Calculated properties

Crystal, System, Theory, Remark, "Minimum segregation energy over all sites, relative to a substitutional site in bulk Ir (negative if bound) [eV]"
Mg at the coincidence heterointerface of Ir(111) on Si-terminated 3C-SiC(111), "1 solute per 0.77 nm², 4:3 surface unit cell match, twist angle 30°, SiC strain 1.9% and 1.9%", RPBE, "not checked against measurements; an idealized interface, with no sites tried inside the SiC", -0.58